Calculated properties

DFT (r2SCAN) predicts that GaGeTe (P-3m1) has a r2SCAN electronic dielectric constant of 10.02.
RPBE predicts that Li3PO2F4 (Ama2) (compare: mixture) has a RPBE equilibrium volume of 14.58 Å³/atom and a formation energy computed using the RPBE functional of -2.556 eV per atom.